β-Si$_{3}$N$_{4}$ (space group No. 176), C replacing N (C$_\text{N}$), on N bonded to 3 Si at 1.73 Å on average, magnetization 1 μB per cell at charge 0 and 0 μB per cell at charge -1, not the lowest-energy form at charge -1; HISS (remark: such values missed their lab check); E$_{em}$ for electron capture at q = 0 (vertical, if radiative): 2.64 eV; vertical photoionisation energy for electron release from charge state -1: 4.45 eV; vertical emission energy for radiative capture of a hole by the defect in charge state -1: 2.18 eV; vertical valence-band-to-defect transition energy, initial charge 0: 3.99 eV